Calculated properties

compound; case; theory; remark; solute segregation energy from its most stable site in bulk Rh to the most favourable segregation site (negative for exothermic segregation) [eV]
Al at the Σ3(112)[1-10] symmetric tilt GB in fcc Rh; GB solute coverage = 1.41 atoms nm⁻²; DFT-PBEsol; the same calculation in r2SCAN missed its lab check; -0.12